{"compound": "thallium silver titanium selenide Tl₂Ag₂TiSe₄", "space_group": "#21", "method": "r²SCAN+rVV10", "nearest neighbours (Ti–Se) [Å]": 2.43, "nearest neighbours (Ag–Se) [Å]": 2.62, "nearest neighbours (Tl–Se) [Å]": 3.36}
{"compound": "Sr2Ir4InSb3", "space_group": "P-4m2", "method": "DFT (r2SCAN)", "nearest neighbours (Ir–Sb) [Å]": 2.58, "nearest neighbours (Ir–In) [Å]": 2.67, "nearest neighbours (Sr–Ir) [Å]": 3.40}
{"compound": "TlMoH2Br8", "space_group": "P-1", "method": "r²SCAN+U+rVV10", "nearest neighbours (H–Br) [Å]": 1.46, "nearest neighbours (Mo–Br) [Å]": 2.49, "nearest neighbours (Tl–Br) [Å]": 2.92}
{"compound": "Pd5Au4Al4", "space_group": "I4/m", "method": "DFT (r2SCAN)", "nearest neighbours (Pd–Al) [Å]": 2.52, "nearest neighbours (Au–Al) [Å]": 2.62}
{"compound": "Ta₅Tc₄Os intermetallic", "space_group": "#123", "method": "DFT (r2SCAN)", "nearest neighbours (Ta–Tc) [Å]": 2.71, "nearest neighbours (Ta–Os) [Å]": 2.77}
{"compound": "Ba₅Cu₂In intermetallic", "space_group": "#140", "method": "DFT (r2SCAN)", "nearest neighbours (Cu–Cu) [Å]": 2.45, "nearest neighbours (Ba–Cu) [Å]": 3.40, "nearest neighbours (Ba–In) [Å]": 3.73}
{"compound": "CoIr₃ intermetallic", "space_group": "#12", "method": "DFT (r2SCAN)", "nearest neighbours (Ir–Ir) [Å]": 2.65, "nearest neighbours (Co–Ir) [Å]": 2.66}
{"compound": "sodium titanium vanadium selenide Na₃Ti₂VSe₆", "space_group": "#12", "method": "DFT (r2SCAN)", "nearest neighbours (Ti–Se) [Å]": 2.56, "nearest neighbours (V–Se) [Å]": 2.63, "nearest neighbours (Na–Se) [Å]": 2.89}
{"compound": "Ga₄SnBi intermetallic", "space_group": "#216", "method": "DFT (r2SCAN)", "nearest neighbours (Ga–Ga) [Å]": 2.85, "nearest neighbours (Ga–Bi) [Å]": 3.35, "nearest neighbours (Ga–Sn) [Å]": 3.35}
{"compound": "lithium scandium tantalum sulfide Li₄Sc₃TaS₈", "space_group": "#166", "method": "DFT (r2SCAN)", "nearest neighbours (Ta–S) [Å]": 2.53, "nearest neighbours (Sc–S) [Å]": 2.57, "nearest neighbours (Li–S) [Å]": 2.61}
{"compound": "cobalt gold antimonide CoAuSb₂", "space_group": "#164", "method": "DFT (r2SCAN)", "nearest neighbours (Co–Sb) [Å]": 2.61, "nearest neighbours (Co–Au) [Å]": 2.71}
{"compound": "barium calcium cobalt oxide Ba₃CaCo₂O₈", "space_group": "#164", "method": "r²SCAN+U", "nearest neighbours (Co–O) [Å]": 1.74, "nearest neighbours (Ca–O) [Å]": 2.27, "nearest neighbours (Ba–O) [Å]": 2.46}
{"compound": "IrPtGa₄ intermetallic", "space_group": "#141", "method": "DFT (r2SCAN)", "nearest neighbours (Ir–Ga) [Å]": 2.54, "nearest neighbours (Pt–Ga) [Å]": 2.58}
{"compound": "PbSO4", "space_group": "Pnma", "method": "DFT (r2SCAN)", "nearest neighbours (S–O) [Å]": 1.46, "nearest neighbours (Pb–O) [Å]": 2.43}
{"compound": "FrPb(CO3)F", "space_group": "P-6m2", "method": "DFT (r2SCAN)", "nearest neighbours (C–O) [Å]": 1.29, "nearest neighbours (Pb–F) [Å]": 2.53, "nearest neighbours (Fr–O) [Å]": 3.14}
{"compound": "Sr₂ZnAsP", "space_group": "#11", "method": "r²SCAN+rVV10", "nearest neighbours (Zn–P) [Å]": 2.25, "nearest neighbours (Zn–As) [Å]": 2.52, "nearest neighbours (Sr–P) [Å]": 2.92}
{"compound": "Li2Ge2O5", "space_group": "Ccc2", "method": "DFT (r2SCAN)", "nearest neighbours (Ge–O) [Å]": 1.70, "nearest neighbours (Li–O) [Å]": 1.93}
{"compound": "sodium copper palladium fluoride NaCuPdF₆", "space_group": "#102", "method": "DFT (r2SCAN)", "nearest neighbours (Cu–F) [Å]": 1.95, "nearest neighbours (Pd–F) [Å]": 2.05, "nearest neighbours (Na–F) [Å]": 2.20}
{"compound": "yttrium neptunium plutonium oxide Y₂NpPuO₈", "space_group": "#2", "method": "r²SCAN+U", "nearest neighbours (Np–O) [Å]": 2.14, "nearest neighbours (Pu–O) [Å]": 2.14, "nearest neighbours (Y–O) [Å]": 2.32}
{"compound": "nickel scandium titanium oxide NiSc₂TiO₆", "space_group": "#146", "method": "r²SCAN+U", "nearest neighbours (Ti–O) [Å]": 1.90, "nearest neighbours (Sc–O) [Å]": 2.03, "nearest neighbours (Ni–O) [Å]": 2.04}
{"compound": "CaNiAl3", "space_group": "P21/m", "method": "DFT (r2SCAN)", "nearest neighbours (Ni–Al) [Å]": 2.35, "nearest neighbours (Ca–Ni) [Å]": 3.01}
{"compound": "LaMgAg₄In₂ intermetallic", "space_group": "#166", "method": "DFT (r2SCAN)", "nearest neighbours (Mg–Ag) [Å]": 2.73, "nearest neighbours (Ag–In) [Å]": 2.79, "nearest neighbours (La–Ag) [Å]": 3.25}
{"compound": "barium strontium uranium oxide Ba₂SrUO₆", "space_group": "#148", "method": "DFT (r2SCAN)", "nearest neighbours (U–O) [Å]": 2.09, "nearest neighbours (Sr–O) [Å]": 2.47, "nearest neighbours (Ba–O) [Å]": 2.66}
{"compound": "FeRh₅Ir₂ intermetallic", "space_group": "#139", "method": "DFT (r2SCAN)", "nearest neighbours (Rh–Ir) [Å]": 2.68, "nearest neighbours (Fe–Rh) [Å]": 2.69}
{"compound": "Ba₈Ca intermetallic", "space_group": "#139", "method": "DFT (r2SCAN)", "nearest neighbours (Ba–Ba) [Å]": 4.37, "nearest neighbours (Ba–Ca) [Å]": 4.40}
{"compound": "Sc6CrGa2", "space_group": "P-62m", "method": "DFT (r2SCAN)", "nearest neighbours (Sc–Cr) [Å]": 2.77, "nearest neighbours (Sc–Ga) [Å]": 2.92}
{"compound": "praseodymium erbium sulfide PrErS₃", "space_group": "#11", "method": "DFT (r2SCAN)", "nearest neighbours (Er–S) [Å]": 2.61, "nearest neighbours (Pr–S) [Å]": 2.85}
{"compound": "La5Pt3", "space_group": "P63/mcm", "method": "DFT (r2SCAN)", "nearest neighbours (La–Pt) [Å]": 2.94}
{"compound": "Sr2Pd4Sb3P", "space_group": "P-4m2", "method": "DFT (r2SCAN)", "nearest neighbours (Pd–P) [Å]": 2.60, "nearest neighbours (Pd–Sb) [Å]": 2.60, "nearest neighbours (Sr–Sb) [Å]": 3.45}
{"compound": "tin molybdenum oxide SnMoO₄", "space_group": "#65", "method": "DFT (r2SCAN)", "nearest neighbours (Mo–O) [Å]": 2.02, "nearest neighbours (Sn–O) [Å]": 2.07}
{"compound": "Mg₄Rh₂GeSi", "space_group": "#187", "method": "DFT (r2SCAN)", "nearest neighbours (Rh–Ge) [Å]": 2.43, "nearest neighbours (Rh–Si) [Å]": 2.43, "nearest neighbours (Mg–Rh) [Å]": 2.83}
{"compound": "HfZr₅Ru₆ intermetallic", "space_group": "#71", "method": "DFT (r2SCAN)", "nearest neighbours (Hf–Ru) [Å]": 2.81, "nearest neighbours (Zr–Ru) [Å]": 2.81}